Simulation summary

1. InAsSe (Pnma): AMSET without the carriers' screening of phonons (r2SCAN's bands fitted to HSE06's, with spin-orbit coupling) maximum n-type power factor along the best axis at 600 K (AMSET) 26.6 μW/(cm K²), electrical conductivity at an electron concentration of 10¹⁹ cm⁻³ and 600 K (AMSET) 179 S/cm, AMSET-calculated mobility at 600 K for an electron concentration of 10¹⁹ cm⁻³ 111 cm2/V·s